When a 6-layer WSe2 slab with layer registry AbA BcB CaC AbA CaC BcB, anions in capitals (sites lettered from the bottom, anions in capitals) is calculated with rev-vdW-DF2 with spin-orbit coupling (remark: not checked against measurements), the VBM weight on layer 6 from the bottom is 3 %, the E_CBM at wave vector 0.56 × ΓK w.r.t. the vacuum above the top surface is -4.094 eV, the fraction of the CBM state localized on layer 1 from the bottom is 23 %, the fraction of the CBM state localized on layer 2 from the bottom is 34 %, the fraction of the CBM state localized on layer 3 from the bottom is 23 % and the fraction of the CBM state localized on layer 4 from the bottom is 11 %.
When a WS2 6-layer with stacking sequence AbA/BcB/AbA/CaC/BcB/CaC (sites lettered from the bottom, anions in capitals) is calculated with r²SCAN+rVV10 (remark: not checked against measurements), the VBM weight on layer 6 from the bottom is 0.00 %, the E_CBM at wave vector 0.53 × ΓK w.r.t. the vacuum above the top surface is -4.065 eV, the fraction of the CBM state localized on layer 1 from the bottom is 1 %, the fraction of the CBM state localized on layer 2 from the bottom is 3 %, the fraction of the CBM state localized on layer 3 from the bottom is 12 % and the fraction of the CBM state localized on layer 4 from the bottom is 30 %.
We ran rev-vdW-DF2 with spin-orbit coupling on 6-layer MoS2 (stacking AbA/CaC/AbA/CaC/AbA/BcB) (sites lettered from the bottom, anions in capitals) (remark: not checked against measurements) and found that its VBM weight on layer 6 from the bottom is 8 %, its E_CBM at wave vector 0.56 × ΓK w.r.t. the vacuum above the top surface is -4.704 eV, its fraction of the CBM state localized on layer 1 from the bottom is 6 %, its fraction of the CBM state localized on layer 2 from the bottom is 23 %, its fraction of the CBM state localized on layer 3 from the bottom is 25 % and its fraction of the CBM state localized on layer 4 from the bottom is 30 %.